formula, case, functional, remark, "lg of the substrate-to-substrate uptake rate ratio, Cu(111) divided by HfO2, T = 150 °C", "lg of the substrate-to-substrate uptake rate ratio, Cu(111) divided by HfO2, T = 250 °C", "lg of the substrate-to-substrate uptake rate ratio, Cu(111) divided by HfO2, T = 350 °C"
Cu(111) (clean) vs. a-HfO2 (6.7 OH nm⁻²), "initial uptake of Hf(NO3)4 with no inhibitor, partial pressure of the precursor: 10 Pa", transition-state theory on optB88-vdW//r2SCAN+rVV10 (no better than guessing on published processes), "r2SCAN+rVV10 missed its lab check on sticking probabilities; first steps on ideal surfaces, not a film's selectivity; one patch of a glass that a learned potential made; this approach missed its lab check on selectivity; uptake on Cu(111) may be too high; uptake on HfO2 may be too high", 0.0, 0.0, 0.0